Within r2SCAN, LaCoO3 in R-3c (+0.5% biaxial strain in the (0001) plane) is found to have an out-of-plane strain ε⊥ for the (0001) orientation of -0.392 %.

Within r2SCAN, Ti2SnN in P63/mmc (-1% biaxial strain in the (0001) plane) is found to have an out-of-plane strain ε⊥ for the (0001) orientation of 1.181 %.

Zn4CdS2Se3 in R3m ((0001) in-plane biaxial strain of -1.2%) was studied in HSE06, where its out-of-plane strain ε⊥ for the (0001) orientation equals 0.772 %.

Within HSE06, InGa2PAs2 in P3m1 ((0001) in-plane biaxial strain of -1.5%) is found to have an out-of-plane strain ε⊥ for the (0001) orientation of 0.463 %.